rhombohedral Th₄C₃N [R3̄m], spin-orbit: if heavy / Ziman's formula (on r2SCAN's electron-phonon coupling, with PBEsol's spin-orbit correction) / (1/ρ)(dρ/dT) of the phonon-limited resistivity at 300 K in r2SCAN with any SOC correction 0.416 % per K
tetragonal ordered Ba₀.₅Sr₀.₅B₂C₂ [I422] / r²SCAN / density 4.15 g/cm^3 / E_compound − E_competing phases 35 meV/atom / cohesive energy of the solid 6.21 eV/atom
Cd2GeSiAs2P2 [P1] / r²SCAN / average volume per atom 23.1 Å^3/atom
hexagonal Nb₁₅Si₄N₂₁ [P6̄m2] / r²SCAN (remark: the magnetic order is undecided) / magnitude of the spin polarisation of the Fermi-level density of states 10 %
tetragonal Mn₃SbN [P4̄m2] / r²SCAN / average volume per atom 14.9 Å^3/atom
trigonal LaNb₇O₁₉ [P321] / MPB, on r2SCAN with the gap of HSE06 / minimum center-to-center spacing of two waveguides at a wavelength of 633 nm 792 nm
hexagonal Cu₆SnSb [P6̄m2] / r2SCAN, Reuss's bound at 300 K / bulk modulus in the Reuss approximation at T = 300 K from the r2SCAN meta-GGA 101.9 GPa
Sn4TeSe3 [Pm] / HSE06 / calculated direct gap Eg^dir 1.20 eV
orthorhombic SrGe₂O₅ [Pbam] / HSE06 / net spin moment 0.00 μ_B/atom
IrBe2Al [Fm-3m], (111) surface / PBEsol / surface formation energy 1.41 J m⁻²
HgZnI4 [I-4] / LDA / compression modulus 15 GPa
Cu2SeS [P-4m2], spin-orbit: if heavy / r²SCAN / r2SCAN square-wire resistivity ρ (w = 8 nm, T = 300 K, any SOC correction included) 31.0 μΩ·cm
hexagonal LuHf₃Be₄Ge₃Si [P6̄m2] / PBEsol / ρ(300 K) 15.6 μΩ·cm
tetragonal MoO₂ [I4₁/a] / r²SCAN / elastic shear modulus 131 GPa / Young's modulus of elasticity 341 GPa
orthorhombic ThAsTe₂ [Cmcm] / r2SCAN+rVV10 / density 8.13 g/cm^3 / E_compound − E_competing phases 116 meV/atom / cohesive energy of the solid 4.58 eV/atom / total DOS at the Fermi energy 0.29 per eV per atom
orthorhombic PbSn₅O₁₂ [Cmmm], wavelength: 380, thickness: 2000, diameter: 50, bias: 3, gap: HSE06, bands: semilocal / HSE06, with r2SCAN's spin-orbit correction / calculated bandgap of the photodiode absorber 2.25 eV